Computed values

β-HgCrO<sub>4</sub>, 300 K by r²SCAN → lattice thermal conductivity (κ<sub>l</sub>) along [100] 2.0 W/mK, lattice thermal conductivity along the b axis 1.1 W/mK, κ<sub>ph</sub> ∥ c 1.3 W/mK
AuOCl (R-3), 600 K by r²SCAN → lattice thermal conductivity (κ<sub>l</sub>) along [100] 1.8 W/mK, lattice thermal conductivity along the b axis 1.8 W/mK, κ<sub>ph</sub> ∥ c 1.6 W/mK
Cu<sub>2</sub>MgSiSe<sub>2</sub>S<sub>2</sub> (C2), 600 K by r²SCAN → lattice thermal conductivity (κ<sub>l</sub>) along [100] 2.1 W/mK, lattice thermal conductivity along the b axis 2.1 W/mK, κ<sub>ph</sub> ∥ c 2.2 W/mK
Sr<sub>6</sub>YGa(BO<sub>3</sub>)<sub>6</sub> (R-3), 600 K by r²SCAN → lattice thermal conductivity (k<sub>L</sub>) 1.4 W/mK, monoisotopic lattice thermal conductivity 1.4 W/mK, polycrystalline lattice thermal conductivity (100 nm grain size) 1.3 W/mK, thermal diffusivity due to phonons 0.46 mm²/s, C<sub>V</sub> 2.93 MJ/(m³ K), heat-capacity-weighted anharmonic phonon linewidth as a percentage of frequency 5.4
Ca<sub>2</sub>Mo<sub>3</sub>O<sub>8</sub> (P-1), 300 K by r2SCAN+U → lattice thermal conductivity (κ<sub>l</sub>) along [100] 7.0 W/mK, lattice thermal conductivity along the b axis 9.7 W/mK, κ<sub>ph</sub> ∥ c 6.9 W/mK
Nd<sub>3</sub>NiAlS<sub>7</sub> (P6<sub>3</sub>), 600 K by r²SCAN → lattice thermal conductivity (κ<sub>l</sub>) along [100] 0.84 W/mK, lattice thermal conductivity along the b axis 0.84 W/mK, κ<sub>ph</sub> ∥ c 1.3 W/mK
Cu2HgSiSe3S (Cm), at 300 K by r²SCAN → lattice thermal conductivity (κ<sub>l</sub>) along [100] 1.4 W/mK, lattice thermal conductivity along the b axis 1.3 W/mK, κ<sub>ph</sub> ∥ c 1.2 W/mK
zinc-blende GaP, 300 K by r²SCAN → lattice thermal conductivity (k<sub>L</sub>) 100 W/mK, monoisotopic lattice thermal conductivity 110 W/mK, polycrystalline lattice thermal conductivity (100 nm grain size) 23 W/mK, thermal diffusivity due to phonons 57 mm²/s, C<sub>V</sub> 1.78 MJ/(m³ K), heat-capacity-weighted anharmonic phonon linewidth as a percentage of frequency 0.59; vs experimental value: thermal conductivity 1.11 W/(cm K) (275 K)
Er2Si2O7 (C2/m), at 600 K by r²SCAN → lattice thermal conductivity (κ<sub>l</sub>) along [100] 5.1 W/mK, lattice thermal conductivity along the b axis 3.0 W/mK, κ<sub>ph</sub> ∥ c 3.9 W/mK
CrV<sub>3</sub>Se<sub>6</sub> (P-1), 600 K by r²SCAN → lattice thermal conductivity (k<sub>L</sub>) 1.0 W/mK, monoisotopic lattice thermal conductivity 1.0 W/mK, polycrystalline lattice thermal conductivity (100 nm grain size) 0.93 W/mK, thermal diffusivity due to phonons 0.52 mm²/s, C<sub>V</sub> 2.00 MJ/(m³ K), heat-capacity-weighted anharmonic phonon linewidth as a percentage of frequency 6.9
PtSe<sub>2</sub>F (P-1), 600 K by r2SCAN+rVV10 → lattice thermal conductivity (k<sub>L</sub>) 1.9 W/mK, monoisotopic lattice thermal conductivity 1.9 W/mK, polycrystalline lattice thermal conductivity (100 nm grain size) 1.6 W/mK, thermal diffusivity due to phonons 0.89 mm²/s, C<sub>V</sub> 2.14 MJ/(m³ K), heat-capacity-weighted anharmonic phonon linewidth as a percentage of frequency 4.5
BaZnO<sub>2</sub> (P3<sub>1</sub>21), 300 K by r²SCAN → lattice thermal conductivity (κ<sub>l</sub>) along [100] 2.7 W/mK, lattice thermal conductivity along the b axis 2.7 W/mK, κ<sub>ph</sub> ∥ c 3.1 W/mK
Li<sub>4</sub>GeO<sub>4</sub> (Cmcm), 600 K by r²SCAN → lattice thermal conductivity (κ<sub>l</sub>) along [100] 4.8 W/mK, lattice thermal conductivity along the b axis 4.3 W/mK, κ<sub>ph</sub> ∥ c 5.8 W/mK
PrSbO<sub>4</sub> (P2<sub>1</sub>/c), 300 K by r²SCAN → lattice thermal conductivity (κ<sub>l</sub>) along [100] 2.3 W/mK, lattice thermal conductivity along the b axis 4.1 W/mK, κ<sub>ph</sub> ∥ c 4.9 W/mK
Zr3Ni4Bi4 (I-42m), at 300 K by r²SCAN → lattice thermal conductivity (k<sub>L</sub>) 6.3 W/mK, monoisotopic lattice thermal conductivity 6.4 W/mK, polycrystalline lattice thermal conductivity (100 nm grain size) 3.3 W/mK, thermal diffusivity due to phonons 3.4 mm²/s, C<sub>V</sub> 1.84 MJ/(m³ K), heat-capacity-weighted anharmonic phonon linewidth as a percentage of frequency 0.62
SrSnGeO<sub>5</sub> (C2/c), 300 K by r²SCAN → lattice thermal conductivity (κ<sub>l</sub>) along [100] 4.3 W/mK, lattice thermal conductivity along the b axis 4.0 W/mK, κ<sub>ph</sub> ∥ c 3.5 W/mK
Ba<sub>5</sub>PtSe<sub>4</sub> (I4/mmm), 300 K by r2SCAN+rVV10 → lattice thermal conductivity (k<sub>L</sub>) 4.0 W/mK, monoisotopic lattice thermal conductivity 4.0 W/mK, polycrystalline lattice thermal conductivity (100 nm grain size) 2.9 W/mK, thermal diffusivity due to phonons 3.5 mm²/s, C<sub>V</sub> 1.15 MJ/(m³ K), heat-capacity-weighted anharmonic phonon linewidth as a percentage of frequency 1.2
YGaIrO6 (P-31c), at 300 K by r²SCAN → lattice thermal conductivity (κ<sub>l</sub>) along [100] 7.7 W/mK, lattice thermal conductivity along the b axis 7.7 W/mK, κ<sub>ph</sub> ∥ c 6.1 W/mK
YSF (R-3m), 600 K by r²SCAN → lattice thermal conductivity (k<sub>L</sub>) 3.0 W/mK, monoisotopic lattice thermal conductivity 3.0 W/mK, polycrystalline lattice thermal conductivity (100 nm grain size) 2.4 W/mK, thermal diffusivity due to phonons 1.4 mm²/s, C<sub>V</sub> 2.06 MJ/(m³ K), heat-capacity-weighted anharmonic phonon linewidth as a percentage of frequency 7.1
Y<sub>3</sub>AlO<sub>6</sub> (Cmc2<sub>1</sub>), 600 K by r²SCAN → lattice thermal conductivity (k<sub>L</sub>) 2.9 W/mK, monoisotopic lattice thermal conductivity 2.9 W/mK, polycrystalline lattice thermal conductivity (100 nm grain size) 2.4 W/mK, thermal diffusivity due to phonons 0.98 mm²/s, C<sub>V</sub> 2.94 MJ/(m³ K), heat-capacity-weighted anharmonic phonon linewidth as a percentage of frequency 3.9
Mg<sub>5</sub>MnSb<sub>4</sub> (P3m1), 300 K by r2SCAN+rVV10 → lattice thermal conductivity (κ<sub>l</sub>) along [100] 1.4 W/mK, lattice thermal conductivity along the b axis 1.4 W/mK, κ<sub>ph</sub> ∥ c 1.2 W/mK
CuGa<sub>2</sub>AsS<sub>2</sub> (I-4m2), 300 K by r²SCAN → lattice thermal conductivity (κ<sub>l</sub>) along [100] 11 W/mK, lattice thermal conductivity along the b axis 11 W/mK, κ<sub>ph</sub> ∥ c 7.5 W/mK
CrSbSe<sub>3</sub> (Pnma), 300 K by r2SCAN+rVV10 → lattice thermal conductivity (k<sub>L</sub>) 2.3 W/mK, monoisotopic lattice thermal conductivity 2.4 W/mK, polycrystalline lattice thermal conductivity (100 nm grain size) 1.7 W/mK, thermal diffusivity due to phonons 1.4 mm²/s, C<sub>V</sub> 1.67 MJ/(m³ K), heat-capacity-weighted anharmonic phonon linewidth as a percentage of frequency 1.5
RuAl2 (I4/mmm), at 600 K by r²SCAN → lattice thermal conductivity (k<sub>L</sub>) 11 W/mK, monoisotopic lattice thermal conductivity 11 W/mK, polycrystalline lattice thermal conductivity (100 nm grain size) 8.7 W/mK, thermal diffusivity due to phonons 3.8 mm²/s, C<sub>V</sub> 2.90 MJ/(m³ K), heat-capacity-weighted anharmonic phonon linewidth as a percentage of frequency 1.5